First-principles data

When Ga vacancy in Ga3AlN4 (Cm) (site 2a at 0.25 0 0.58) is calculated with r2SCAN with HSE06 band edges, the emission width at 300 K (electron capture at charge 0) is 0.42 eV.
When a F vacancy in BaAlBO$_3$F$_2$ (P$\bar{6}$2c) is calculated with r2SCAN with HSE06 band edges (remark: further charges may be stable), the emission width at 300 K (hole capture at charge 0) is 0.87 eV.